First-principles data

When stannite Cu₂HgGeS₄ [I-42m] is calculated with r2SCAN+rVV10, the shear modulus μ is 28 GPa and the Young's modulus E is 76 GPa.
When orthorhombic Sc₂W₃O₁₂ is calculated with DFT-r2SCAN, the electronic part of the relative permittivity at the r²SCAN level is 3.01.